First-principles data

orthorhombic NaBF4, uniaxially strained by +2.4% along [001] | GGA-PBEsol | total energy per atom referenced to zero strain 0.636 meV atom⁻¹ | uniaxial stress σ (positive in tension) 1.221 GPa
delafossite CuAlO2 (R-3m, rhombohedral), uniaxially strained by +2% along [0001] | LDA | total energy per atom referenced to zero strain 6.688 meV atom⁻¹ | uniaxial stress σ (positive in tension) 11.20 GPa
TaW5Mo4 (P4/mmm, tetragonal), +1.5% (001) biaxial strain | PET-OMAD-S (machine-learned potential) | total energy per atom referenced to zero strain 9.424 meV atom⁻¹ | average in-plane normal stress (+ tensile, − compressive) 6.326 GPa
YWAs3 (P2_1/m, monoclinic), -1.5% biaxial strain parallel to (001), zero out-of-plane strain | r²SCAN | total energy per atom referenced to zero strain 4.489 meV atom⁻¹ | average in-plane normal stress (+ tensile, − compressive) -1.552 GPa
GeSnSTe (R3m, rhombohedral), strained +3.6% in shear between [11-20] and [0001] | PET-OMAD-S (machine-learned potential) | total energy per atom referenced to zero strain 3.156 meV atom⁻¹ | τ_shear 1.149 GPa
HfRuGe (Pnma, orthorhombic), -1% (100) biaxial strain | SevenNet-l3i5 (machine-learned potential) | total energy per atom referenced to zero strain 1.776 meV atom⁻¹ | average in-plane normal stress (+ tensile, − compressive) -1.667 GPa
stannite-type Cu2ZnGeTe4, strained +1.12% in shear between [001] and [100] | SOGGA | total energy per atom referenced to zero strain 0.361 meV atom⁻¹ | τ_shear 0.382 GPa
WS3 (Pm-3m), +1% uniaxial strain along [111], other dimensions held | r²SCAN | total energy per atom referenced to zero strain 0.997 meV atom⁻¹ | uniaxial stress σ (positive in tension) 1.365 GPa
Zr4SnC2Se (P-6m2), -2.25% biaxial strain in the (0001) plane | SevenNet-l3i5 (machine-learned potential) | total energy per atom referenced to zero strain 13.22 meV atom⁻¹ | average in-plane normal stress (+ tensile, − compressive) -5.627 GPa
MgNiGaO4 (Imma, orthorhombic), +1% biaxial strain parallel to (100), zero out-of-plane strain | MACE-MPA-0 (machine-learned potential) | total energy per atom referenced to zero strain 2.365 meV atom⁻¹ | average in-plane normal stress (+ tensile, − compressive) 3.593 GPa
hexagonal delafossite YCuO2, +2.4% (10-10) biaxial strain | GGA-PBEsol | total energy per atom referenced to zero strain 12.75 meV atom⁻¹ | average in-plane normal stress (+ tensile, − compressive) 5.871 GPa
Cr2S3Se (P3m1, trigonal), -0.5% (0001) biaxial strain | optB88-vdW | total energy per atom referenced to zero strain 0.647 meV atom⁻¹ | average in-plane normal stress (+ tensile, − compressive) -1.225 GPa